| Compound | System | Method | Remark | CN_eff (cation layer 1 from the surface, two-face average) |
|---|---|---|---|---|
| freestanding (001)-oriented tetragonal HfO$_{2}$ (P42/nmc) thin film with a thickness of 2 cation layers | 2 O removed from each face of the 25 Å² slab cell with 2 F added for each one, indexed using cell edges of 3.6, 3.6 and 5.2 Å | r2SCAN+rVV10 | not checked against measurements; the film left that phase as it relaxed, and what it became depends on the search | 7.0 |